{"compound": "Cu2 cluster adsorbed on Si(111) with 1 ML H (H to top Si atom ratio of 1:1)", "system": "best structure from the search, no reaction with the substrate", "method": "r²SCAN+rVV10", "remark": "this method missed its lab check; an atom lies within the surface; includes the cost of raising sunken adatoms to the surface; rests on an intact structure that is metastable against reacting with the surface", "island binding energy per atom with respect to well-separated adatoms (> 0 if bound) [eV]": -0.13, "dissociation energy for loss of one atom as an isolated adatom [eV]": -0.25}